Calculated properties

Q: What does ωB97M-V//ωB97X-D3(BJ) give for the precursor complex in the gas-phase ligand metathesis of MoF6 with Al(CH3)3 giving Mo(CH3)F5 and Al(CH3)2F (spin singlet) (remark: not checked against measurements)?
A: The enthalpy minus the summed enthalpies of the isolated reactants, all at 298 K is -18.2 kJ mol⁻¹.

Task: estimate the PBE0-D3(BJ)//ωB97X-D3(BJ) result for the complex of Mo(SiH3)F4 with HF resulting from gas-phase silyl group transfer between MoF5 and SiH4 (S = 1/2) (remark: not checked against measurements).
Answer: enthalpy minus the summed enthalpies of the isolated reactants, all at 298 K 37.6 kJ mol⁻¹

Q: What does r2SCAN-D4//ωB97X-D3(BJ) give for an intermediate complex in the ligand exchange RuCl2(CO)3 + BH3 → RuHCl(CO)3 + BH2Cl in the gas phase (singlet, with both the reactant and the product bonds) (remark: not checked against measurements)?
A: The enthalpy minus the summed enthalpies of the isolated reactants, all at 298 K is -168.2 kJ mol⁻¹.

Task: estimate the ωB97M-V//ωB97X-D3(BJ) result for an intermediate of the gas-phase oxidative addition Mo(CO)5 + HI → MoHI(CO)5 (singlet, with both the old and the new bonds) (remark: not checked against measurements).
Answer: enthalpy minus the summed enthalpies of the isolated reactants, all at 298 K -64.1 kJ mol⁻¹

Task: estimate the ωB97M-V//ωB97X-D3(BJ) result for the precursor complex in the gas-phase ligand metathesis of IrH(CO)4 with AlCl3 giving IrCl(CO)4 and AlHCl2 (spin singlet) (remark: not checked against measurements).
Answer: enthalpy minus the summed enthalpies of the isolated reactants, all at 298 K -77.6 kJ mol⁻¹

Task: estimate the r2SCAN-D4//ωB97X-D3(BJ) result for the product complex of the gas-phase reaction C6H5NH2 + Si(OH)3(Si(OH)3) → SiH(OH)3 + Si(OH)3(NHC6H5) (singlet; second reactant: a molecular model of an oxygen vacancy, which is an Si-Si bond; surface modeled: silica) (remark: not checked against measurements).
Answer: enthalpy minus the summed enthalpies of the isolated reactants, all at 298 K -144.2 kJ mol⁻¹

Q: What does r2SCAN-D4//ωB97X-D3(BJ) give for the reactant complex of the gas-phase abstraction Ru(PhEt)(chd) + CH3 → Ru(cyclo[C(CH2CH2)CHCHCHCHCH])(chd) + CH4 (doublet; PhEt: ethylbenzene, chd: 1,3-cyclohexadiene) (remark: not checked against measurements)?
A: The enthalpy minus the summed enthalpies of the isolated reactants, all at 298 K is -2.1 kJ mol⁻¹.

Q: What does ωB97M-V//ωB97X-D3(BJ) give for the pre-reaction complex for the gas-phase abstraction reaction TaF5 + CH3 → TaF4 + CH3F (S = 1/2) (remark: not checked against measurements; strong spin-orbit coupling is left out)?
A: The enthalpy minus the summed enthalpies of the isolated reactants, all at 298 K is -25.9 kJ mol⁻¹.

Q: What does PBE0-D3(BJ)//ωB97X-D3(BJ) give for the reactant complex of the gas-phase abstraction Ru(CH3)Cp(CO)2 + OH → Ru(CH2)Cp(CO)2 + H2O (doublet) (remark: not checked against measurements)?
A: The enthalpy minus the summed enthalpies of the isolated reactants, all at 298 K is -12.4 kJ mol⁻¹.

Q: What does PBE0-D3(BJ)//ωB97X-D3(BJ) give for the reactant complex of the gas-phase ligand exchange Rh(CH2CHCH2)3 + AlH(CH3)2 → RhH(CH2CHCH2)2 + Al(CH2CHCH2)(CH3)2 (singlet) (remark: not checked against measurements)?
A: The enthalpy minus the summed enthalpies of the isolated reactants, all at 298 K is -43.1 kJ mol⁻¹.

Q: What does PBE0-D3(BJ)//ωB97X-D3(BJ) give for an intermediate of the gas-phase reaction Hf(CH3O)(MeCp)2(CH3) + Si(NH2)4 → Hf(MeCp)2(CH3)(NH2) + Si(NH2)3(OCH3) (singlet, with both the old and the new bonds; second reactant: a molecular model of an amino group; surface modeled: silicon nitride) (remark: not checked against measurements)?
A: The enthalpy minus the summed enthalpies of the isolated reactants, all at 298 K is -10.0 kJ mol⁻¹.

Task: estimate the ωB97M-V//ωB97X-D3(BJ) result for the complex of Ta(SiCl3)F4 with HF resulting from gas-phase silyl group transfer between TaF5 and SiHCl3 (spin singlet) (remark: not checked against measurements).
Answer: enthalpy minus the summed enthalpies of the isolated reactants, all at 298 K 129.5 kJ mol⁻¹

Task: estimate the ωB97M-V//ωB97X-D3(BJ) result for the pre-reaction complex for the gas-phase abstraction reaction TaCl5 + CH3 → TaCl4 + CH3Cl (S = 1/2) (remark: not checked against measurements; strong spin-orbit coupling is left out).
Answer: enthalpy minus the summed enthalpies of the isolated reactants, all at 298 K -22.5 kJ mol⁻¹

Q: What does r2SCAN-D4//ωB97X-D3(BJ) (ωB97X-V for some structures) give for the reactant complex of the gas-phase oxidative addition MoCp(CO)(NO) + NH3 → MoH(NH2)Cp(CO)(NO) (spin singlet) (remark: not checked against measurements)?
A: The enthalpy minus the summed enthalpies of the isolated reactants, all at 298 K is -141.6 kJ mol⁻¹.

Task: estimate the PW6B95-D3(BJ)//ωB97X-D3(BJ) result for the pre-reaction complex of the gas-phase ligand exchange AlF3 + SiH3N(CH3)2 → Al(N(CH3)2)F2 + SiH3F (spin singlet) (remark: not checked against measurements).
Answer: enthalpy minus the summed enthalpies of the isolated reactants, all at 298 K -162.4 kJ mol⁻¹

Task: estimate the PW6B95-D3(BJ)//ωB97X-D3(BJ) result for the reactant complex of the gas-phase oxidative addition Ir(C2H4)Cp + HCl → IrH(C2H4)CpCl (spin singlet) (remark: not checked against measurements).
Answer: enthalpy minus the summed enthalpies of the isolated reactants, all at 298 K -44.4 kJ mol⁻¹